With DFT (r2SCAN), we obtain for cubic BaSrHfZrO6 (F-43m) a computed least direct gap of 4.02 eV.

With DFT (r2SCAN), we obtain for Pd6PbTe2 (I4mm) a density of 10.47 g/cm³, an energy above competing phases of 23 meV/atom, a cohesive energy of 3.89 eV/atom and a states at Fermi level of 0.40 per eV per atom.

Calculations on Li3SrMnN3 (R-3) with DFT-PBE yield an energy of formation of -0.63 eV/atom.

Calculations on hexagonal RbBePO4 (P63) with r2SCAN+rVV10 yield a shear modulus of 53 GPa and a Young's modulus of 133 GPa.

Calculations on tetragonal CrV2O3 (P4/mmm) with DFT-PBE yield a largest atomic moment of 1.42 μB, a magnetisation of 0.00 T, a size of the spin polarisation at Fermi level of 0.0 % and a lead of parallel spins over the best other order of -72 meV per magnetic atom.

Calculations on Li4SiO3(O2) (P21/m) with DFT (r2SCAN) yield an energy of formation of -2.19 eV/atom.

Calculations on hexagonal TlCoCl3 (P63/mmc) with r2SCAN+U yield an energy of formation of -1.11 eV/atom.

Calculations on orthorhombic CuBr (Cmme) with HSE06+D3 yield a computed least direct gap of 3.56 eV, a density of 4.97 g/cm³ and an energy above competing phases of 113 meV/atom. Measurements on CuBr (F-43m) find a band gap of 3.0 eV. Measurements on CuBr (sphalerite, F-43m) find a density of 5.26 g/cm³ (shock-synthesized, metastable contracted cell).